We ran r2SCAN on the 11 non-hydroxyl O atoms (those within 4 Å of the defect) at interstitial H (charge +1; as a hydroxyl; nearest metals Ga at 2.3 Å, Zn at 2.6 Å, Zn at 2.7 Å, Ga at 2.9 Å and In at 3.1 Å) in amorphous InGaZnO₄ with a low mass density of 5.53 g cm⁻³ (remark: not checked against measurements; a learned potential made the glass; without the cell's charged background, about 0.2 eV higher per unit of positive charge) and found that its mean initial-state O 1s core-level shift (CLS) in binding energy vs. the same atoms without the defect is 0.19 eV.